First-principles data

When the (001) surface of LiMnFeO4 (space group Imma) is calculated with r2SCAN+U, the surface energy is 1.13 J m-2. We ran r2SCAN+rVV10 on Zn2SiO5(110) (space group Imm2, no. 44) and found that its surface energy is 1.17 J m-2.